Computed values

Within SCAN+rVV10, Rh_Mg (site 1 of 2) in Mg2SiO4 (magnesium orthosilicate) [P-3m1] (1 out of 12) is found to have a net spin magnetisation per cell of 1 μ_B and a highest spin magnetic moment among all atomic sites of 0.894 μ_B. Within r²SCAN+rVV10, Ag_Ge (site 3 of 3) in triclinic CaGe2O5 (1 out of 8) is found to have a net spin magnetisation per cell of 1 μ_B and a highest spin magnetic moment among all atomic sites of 0.653 μ_B. Within r²SCAN+D3(BJ), neutral V_Cd (site 1 of 3) in ordered Mg0.25Cd0.375Zn0.375S [Pm] (32-atom host supercell) (remark: doubtful: the moment doesn't fit the electron count, so bands are partly filled on this k-mesh) is found to have a net spin magnetisation per cell of 1.778 μ_B and a highest spin magnetic moment among all atomic sites of 0.303 μ_B. Within DFT (PBEsol), neutral V_In (site 4 of 7) in In7As3Sb4 [Cm] (42-atom host supercell) (remark: doubtful) is found to have a net spin magnetisation per cell of 0.479 μ_B and a highest spin magnetic moment among all atomic sites of 0.039 μ_B. Within DFT (PBEsol), Ti_La (site 1 of 2) in alpha-W2La2O9 (1 out of 4) is found to have a net spin magnetisation per cell of 1 μ_B and a highest spin magnetic moment among all atomic sites of 0.464 μ_B. Within DFT (r2SCAN), Rb substituting for Sr in rock-salt SrO [Fm-3m] (1 in 16) is found to have a net spin magnetisation per cell of 0.999 μ_B and a highest spin magnetic moment among all atomic sites of 0.133 μ_B. Within PBEsol+U, Ru_Mn in a sheet of NiMn2O8 (1 out of 6) is found to have a net spin magnetisation per cell of 7 μ_B and a highest spin magnetic moment among all atomic sites of 1.567 μ_B. P substituting for Se (site 4 of 7) in TiSn3SSe7 [P3m1] (1 in 28) was studied in rVV10 (remark: doubtful: the moment doesn't fit the electron count, so bands are partly filled on this k-mesh), where its net spin magnetisation per cell equals 0.715 μ_B and its highest spin magnetic moment among all atomic sites equals 0.131 μ_B. Sb_S in SO3 (sulphur trioxide) [P21/c] (25% Sb substitution) was studied in r²SCAN-L, where its net spin magnetisation per cell equals 1 μ_B and its highest spin magnetic moment among all atomic sites equals 0.654 μ_B. Vanadium incorporated on the silver sublattice in chalcopyrite silver indium sulfide (10% V substitution) was studied in DFT (PBEsol) (remark: doubtful: the moment doesn't fit the electron count, so bands are partly filled on this k-mesh), where its net spin magnetisation per cell equals 3.037 μ_B and its highest spin magnetic moment among all atomic sites equals 2.200 μ_B. Within DFT (r2SCAN), P_O in AgRbO2 [Cmcm] (1 out of 16) is found to have a net spin magnetisation per cell of 1 μ_B and a highest spin magnetic moment among all atomic sites of 0.446 μ_B. Neutral H_i in CsB3H8 (cesium octahydrotriborate) [Cmcm] (72-atom host supercell) was studied in WC, where its net spin magnetisation per cell equals 1 μ_B and its highest spin magnetic moment among all atomic sites equals 0.082 μ_B. Within AK13, Fe substituting for Ru in NaBa3RuO6 [R-3c] (1 in 4) (remark: not the ground state) is found to have a net spin magnetisation per cell of 12 μ_B and a highest spin magnetic moment among all atomic sites of 2.636 μ_B. N_O (4-fold site) in Zr3SiO8 [I-42m] (1 out of 32) was studied in DFT (r2SCAN), where its net spin magnetisation per cell equals 1 μ_B and its highest spin magnetic moment among all atomic sites equals 0.564 μ_B. Neutral V_As (site 1 of 2) in Al7P5As2 [R3m] (56-atom host supercell) was studied in MS0 (remark: doubtful), where its net spin magnetisation per cell equals 1 μ_B. Within DFT (PBEsol), Au_Al in AlCoMn2 [F-43m] (25% Au substitution) (remark: doubtful: the moment doesn't fit the electron count, so bands are partly filled on this k-mesh) is found to have a net spin magnetisation per cell of 6.242 μ_B and a highest spin magnetic moment among all atomic sites of 2.736 μ_B.